V$_2$Rh$_3$Ir$_3$ in P-6m2; r²SCAN; vanadium 3d occupation number per atom: 3.8; occupied V 3d band center relative to the Fermi level: -2.35 eV; rhodium 4d occupation number per atom: 8.2; occupied Rh 4d band center relative to the Fermi level: -3.35 eV; iridium 5d occupation number per atom: 7.8; occupied Ir 5d band center relative to the Fermi level: -3.71 eV
MnPd$_3$Ga in C2/c; r²SCAN; d$_{NN}$(Pd–Ga): 2.58 Å; d$_{NN}$(Mn–Pd): 2.60 Å
EuVF$_6$ in R-3; r2SCAN+U; real part of the dielectric function at 633 nm: 2.3; imaginary permittivity ε″ at 633 nm: 0.05
Ta$_3$Mn$_8$In in P3m1; r²SCAN; tantalum 5d occupation number per atom: 4.1; occupied Ta 5d band center relative to the Fermi level: -2.24 eV; manganese 3d occupation number per atom: 5.8; occupied Mn 3d band center relative to the Fermi level: -2.61 eV; indium 5s occupation number per atom: 1.2; occupied In 5s band center relative to the Fermi level: -6.91 eV
AgPbMgCl$_5$ in C2/c; r2SCAN+rVV10; main component V$_{zz}$ of the EFG tensor at Ag: 6.94 ×10²¹ V/m²; asymmetry parameter of the electric field gradient at Ag: 0.24; main component V$_{zz}$ of the EFG tensor at Pb: 21.0 ×10²¹ V/m²; asymmetry parameter of the electric field gradient at Pb: 0.31; main component V$_{zz}$ of the EFG tensor at Mg: 1.66 ×10²¹ V/m²; asymmetry parameter of the electric field gradient at Mg: 0.90
Sc5NiGa4 in P4/mmm; r²SCAN (remark: metallic, and in good metals electrons carry most of the heat); Pugh's ratio B/G: 2.32; longitudinal wave speed c$_L$: 5.22 km s⁻¹; transverse wave speed c$_T$: 2.73 km s⁻¹; mean sound velocity v$_m$: 3.05 km s⁻¹; Θ$_D$: 347 K; minimal lattice thermal conductivity (k$_{min}$): 0.86 W m-1 K-1
ZnMnO$_2$ in Pna2$_1$; r2SCAN+U; atomic volume: 12.6 Å³/atom
Pd$_8$Ga$_2$P in P4/mmm; r²SCAN; bulk modulus K: 179 GPa
SrMg$_3$Ni in Pm-3m; r²SCAN; L* (CIELAB colour): 82; CIE 1976 a* coordinate: -1; CIELAB b*: -3; CIELAB chroma: 3
C$_{24}$H$_{27}$NO$_6$ in P1; r2SCAN+rVV10; atomic volume: 8.8 Å³/atom
La$_2$Pd$_4$Sn$_3$Bi in P-4m2; r²SCAN; d$_{NN}$(Pd–Sn): 2.61 Å; d$_{NN}$(Pd–Bi): 2.75 Å; d$_{NN}$(La–Pd): 3.45 Å
Rb2MnI2Br4 in I4/mmm; r2SCAN+U+rVV10; d$_{NN}$(Mn–Br): 2.50 Å; d$_{NN}$(Mn–I): 2.77 Å; d$_{NN}$(Rb–Br): 3.71 Å